Y-P co-doped m-Hf0.5Zr0.5O2 (P21/c), 6.25 cat% Y and 6.25 cat% P, stress-free, one quasi-random Hf14Zr14Y2P2O64 cell by HSE06 on r2SCAN+rVV10 geometries (remark: not checked against measurements) => E − E_Pca2_1 -68.4 meV per formula unit
tetragonal (P42/nmc) HfO2 with Sr on 6.25% of the cation sites and W on 6.25% of the cation sites, stress-free, one quasi-random Hf28Sr2W2O64 cell by r2SCAN+rVV10 (remark: this method missed its lab check; the tetragonal cell is distorted, and is tetragonal only on average) => E − E_Pca2_1 5.2 meV per formula unit
antipolar orthorhombic Pbca HfO2 with cation fractions of 6.25% barium and 12.5% tantalum, stress-free, one quasi-random Hf26Ta4Ba2O64 cell by HSE06 on r2SCAN+rVV10 geometries (remark: not checked against measurements) => E − E_Pca2_1 -14.2 meV per formula unit
antipolar orthorhombic Pbca Hf0.5Zr0.5O2 with cation fractions of 6.25% magnesium and 12.5% niobium, stress-free, one quasi-random Hf13Zr13Nb4Mg2O64 cell by HSE06 on r2SCAN+rVV10 geometries (remark: not checked against measurements) => E − E_Pca2_1 -3.9 meV per formula unit
ZrO2:Ho (12.5 cat%) in the monoclinic P21/c phase with compensating V_O on 3.12% of sites, stress-free, one quasi-random Zr28Ho4O62 cell by GGA-PBEsol (remark: not checked against measurements; a more distorted form of the stress-free polar phase is lower) => E − E_Pca2_1 -42.8 meV per formula unit
t-Hf0.25Zr0.75O2:Ba (P42/nmc) with 3.12% Ba on the cation sublattice and 1.56% charge-compensating V_O on the O sublattice, stress-free, one quasi-random Zr24Hf7BaO63 cell by LDA (remark: the same calculation in r2SCAN+rVV10 missed its lab check) => E − E_Pca2_1 14.7 meV per formula unit
non-polar orthorhombic (Pbcn) HfO2 with Ca on 3.12% of the cation sites and W on 3.12% of the cation sites, stress-free, one quasi-random Hf30CaWO64 cell by GGA-PBEsol (remark: not checked against measurements) => E − E_Pca2_1 51.1 meV per formula unit
antipolar Pbca ZrO2 co-doped with 6.25% Y on the cation sublattice and 3.12% H on the anion sublattice, stress-free, one quasi-random Zr30Y2O62H2 cell by r2SCAN+rVV10 (remark: not checked against measurements) => E − E_Pca2_1 -10.2 meV per formula unit
monoclinic (P21/c) Hf0.5Zr0.5O2 with Al on 6.25% of the cation sites and H on 3.12% of the anion sites, stress-free, one quasi-random Hf15Zr15Al2O62H2 cell by LDA (remark: not checked against measurements) => E − E_Pca2_1 -36.6 meV per formula unit
t-Hf0.5Zr0.5O2 (space group P42/nmc) co-doped with 6.25% Al and 3.12% Ti on cation sites plus 1.56% compensating V_O per O site, stress-free, one quasi-random Zr15Hf14Al2TiO63 cell by HSE06 on r2SCAN+rVV10 geometries (remark: the same calculation in r2SCAN+rVV10 missed its lab check; the tetragonal cell is distorted, and is tetragonal only on average) => E − E_Pca2_1 -14.4 meV per formula unit
tetragonal (P42/nmc) HfO2 with Al on 3.12% of the cation sites and H on 1.56% of the anion sites, stress-free, one quasi-random Hf31AlO63H cell by LDA (remark: the same calculation in r2SCAN+rVV10 missed its lab check; the tetragonal cell is distorted, and is tetragonal only on average) => E − E_Pca2_1 53.2 meV per formula unit
scandium and chlorine co-doped monoclinic Hf0.5Zr0.5O2 (P21/c) with cation-site and anion-site dopant fractions of 6.25% and 3.12% respectively, stress-free, one quasi-random Hf15Zr15Sc2O62Cl2 cell by LDA (remark: not checked against measurements) => E − E_Pca2_1 -50.6 meV per formula unit
Mg-Mo co-doped m-HfO2 (P21/c), 3.12 cat% Mg and 3.12 cat% Mo, stress-free, one quasi-random Hf30MgMoO64 cell by LDA (remark: not checked against measurements) => E − E_Pca2_1 -47.7 meV per formula unit
La-doped tetragonal HfO2 (P42/nmc) with 12.5% cation-site substitution and 3.12% of O sites vacant for charge compensation, the dopants filling adjacent cation planes one by one normal to the polar-phase a axis, stress-free, Hf28La4O62 cell by GGA-PBEsol (remark: the same calculation in r2SCAN+rVV10 missed its lab check; the tetragonal cell is distorted, and is tetragonal only on average) => E − E_Pca2_1 -33.4 meV per formula unit
nonpolar orthorhombic Pbcn HfO2 co-doped with 12.5 cat.% Y and 6.25 cat.% Ti and charge-compensated by vacancies on 3.12% of the oxygen sites, stress-free, one quasi-random Hf26Y4Ti2O62 cell by HSE06 on r2SCAN+rVV10 geometries (remark: not checked against measurements; the polar phase is strongly distorted) => E − E_Pca2_1 52.5 meV per formula unit
HfO2, tetragonal, S.G. P42/nmc, cation sites 6.25% Sc and 6.25% P, stress-free, one quasi-random Hf28Sc2P2O64 cell by GGA-PBEsol (remark: the same calculation in r2SCAN+rVV10 missed its lab check; the tetragonal cell is distorted, and is tetragonal only on average) => E − E_Pca2_1 -75.1 meV per formula unit
monoclinic (P21/c) HfO2 with Ca on 3.12% of the cation sites, compensating vacancies on 1.56% of the O sites and uncompensated vacancies on 3.12% of the O sites, stress-free, one quasi-random Hf31CaO61 cell by HSE06 on r2SCAN+rVV10 geometries (remark: not checked against measurements; a structure wasn't relaxed in its final electronic state; sensitive to the k-mesh or electronic state) => E − E_Pca2_1 -52.8 meV per formula unit
lanthanum and hydrogen co-doped monoclinic Hf0.5Zr0.5O2 (P21/c) with cation-site and anion-site dopant fractions of 6.25% and 3.12% respectively, stress-free, one quasi-random Hf15Zr15La2O62H2 cell by HSE06 on r2SCAN+rVV10 geometries (remark: not checked against measurements) => E − E_Pca2_1 -36.7 meV per formula unit
monoclinic (P21/c) ZrO2 with Si on 3.12% of the cation sites and Sn on 3.12% of the cation sites, stress-free, one quasi-random Zr30SiSnO64 cell by r²SCAN (remark: not checked against measurements) => E − E_Pca2_1 -47.3 meV per formula unit
La-doped antipolar o-HfO2 (Pbca), La on 6.25% of cation sites, 1.56% compensating and 3.12% uncompensated V_O as fractions of O sites, stress-free, one quasi-random Hf30La2O61 cell by HSE06 on r2SCAN+rVV10 geometries (remark: not checked against measurements) => E − E_Pca2_1 -9.3 meV per formula unit
antipolar orthorhombic Pbca ZrO2 with cation fractions of 9.38% gallium and 9.38% vanadium, stress-free, one quasi-random Zr26Ga3V3O64 cell by r²SCAN (remark: not checked against measurements; the polar phase is strongly distorted) => E − E_Pca2_1 56.4 meV per formula unit
antipolar orthorhombic (Pbca) HfO2 with Sr on 6.25% of the cation sites and Ta on 12.5% of the cation sites, stress-free, one quasi-random Hf26Ta4Sr2O64 cell by GGA-PBEsol (remark: not checked against measurements) => E − E_Pca2_1 -13.5 meV per formula unit
antipolar orthorhombic (Pbca) ZrO2 with N on 1.56% of the anion sites and Cl on 1.56% of the anion sites, stress-free, Zr32O62NCl cell by r²SCAN (remark: not checked against measurements) => E − E_Pca2_1 -10.6 meV per formula unit
antipolar orthorhombic (Pbca) Hf0.75Zr0.25O2 with Gd on 12.5% of the cation sites and compensating vacancies on 3.12% of the O sites, stress-free, one quasi-random Hf21Zr7Gd4O62 cell by GGA-PBEsol (remark: not checked against measurements) => E − E_Pca2_1 -0.5 meV per formula unit